Crystal, Symmetry, Theory, Result
SmTbBr3, C2/m, r²SCAN+rVV10, electron effective mass 1.70 m_e
AgK₂S₈O₂₆, "P1̄, triclinic", DFT-r2SCAN, nearest neighbours (S–O) 1.42 Å; nearest neighbours (Ag–O) 2.14 Å; nearest neighbours (K–O) 2.77 Å
C₁₇H₁₂BrClN₂O, "P1̄, triclinic", DFT-HSE06, computed least direct gap 3.52 eV; computed band gap with spin-orbit coupling 3.49 eV
Ti₂Tl₂O₇, "C2/m, monoclinic", r²SCAN + spin-orbit coupling, valence spin splitting 0.00 meV; valence spin splitting coefficient α 0.00 eV Å; conduction spin splitting 0.00 meV; conduction spin splitting coefficient α 0.00 eV Å
InFe₂Y₆, "Immm, orthorhombic", DFT-r2SCAN, magnetisation 0.099 T; spin polarisation at Fermi level -21 %
U₂PaRb₂Se₆, "C2/m, monoclinic", r²SCAN+rVV10, site moments (Pa) 1.09 μB; site moments (U) 2.59 μB
SrPdGa, Pnma, DFT-r2SCAN, unscreened plasma energy of free electrons 3.62 eV; least unscreened plasma energy over polarisations 3.13 eV; lowest plasmon 11.99 eV; plasmonic quality −ε1/ε2 at 633 nm 0.31; sunlight absorbed by an opaque piece 40 %; daylight through a 10 nm film 34 %
CaZrIr4Si4, P4/mmm, DFT-r2SCAN, permittivity at 633 nm (ε1) 3.2; permittivity at 633 nm (ε2) 15